First-principles data

With hybrid DFT (HSE06), we obtain for tetragonal CdNbPd₂ (space group #123) a θ_D from elastic constants of 319.6 K.
Calculations on trigonal In₇Pb₂ (space group #162) with MS-PBEl (remark: doubtful) yield a N(E) within ~0.2 eV of E_F of 0.459 states/eV per atom.
With PET-OMat-S (machine-learned potential), we obtain for rhombohedral Sc₂MoAl₃ (space group #166) an atomic volume of 18.2 Å³/atom.
With DFT (r2SCAN), we obtain for PdAu2Zn (space group I-4m2) (on the lattice of NiAu2Zn) a N(E) within ~0.2 eV of E_F of 0.227 states/eV per atom, a Fermi velocity averaged over the Fermi surface of 11.70 10⁵ m/s, a Drude plasma energy ħω_p averaged over directions of 7.479 eV, a Drude plasma frequency for light polarized in the basal plane of 6.528 eV, a c-axis Drude plasma frequency of 9.088 eV and a directionally averaged resistivity–mean free path product of 10.43 10⁻¹⁶ Ω m².
With r2SCAN+SOC, we obtain for Hf2GaBi3 (space group P-4m2) (-4.5% biaxial strain in the (001) plane) a calculated band gap of 0.00 eV.
Calculations on tetragonal Y₃Ru₂In (space group #123) (ε_biax = -2% in the (110) plane) with PBEsol+DMFT yield a largest long-lived d-shell local moment in the paramagnetic state of 0.061 Bohr magnetons, a largest instantaneous d-electron local moment of 1.454 Bohr magnetons and a quasiparticle mass renormalization of 1.072.
Calculations on trigonal CsCdYF₆ (space group #149) with DFT (r2SCAN) yield an effective mass of electrons of 0.64 m_e.
Calculations on trigonal SnSi₆C (space group #156) (P = 15 GPa) with DFT-LDA yield an atomic volume of 16.3 Å³/atom.
Calculations on cubic Cs₂RbAsF₆ (space group #225) (ε_[110] = -0.8%, uniaxial) with hybrid DFT (HSE06) yield a volumetric mass density of 4.180 g cm⁻³, an average distance from each atom to its closest neighbor of 2.378 Å, a shortest Cs nearest-neighbour distance of 3.350 Å, a maximum first-shell bond length around cesium of 3.399 Å and a mean transverse normal strain of 0.308 %.
With hybrid DFT (HSE06), we obtain for monoclinic Al₂Ga₂SnAs₂Se (space group #5) a maximum phonon frequency at Γ (simulation cell) of 355.4 cm-1 and a Ga₄SnAs₂Se–Al₄SnAs₂Se mixing energy (I-42m endmembers as reference) of -0.976 meV per atom.
Calculations on monoclinic lanthanum ditelluride (space group #12) with DFT (PBEsol) yield a frequency of the lowest Γ-point optical mode (negative values denote imaginary frequencies) of 39.41 cm-1.
With MACE-MPA-0 (machine-learned potential), we obtain for orthorhombic Ti₄Ta₄SiGe₃ (space group #38) (ε_biax = +1.2% in the (100) plane) (remark: without LO-TO splitting) a top zone-centre optical mode of 327 cm-1.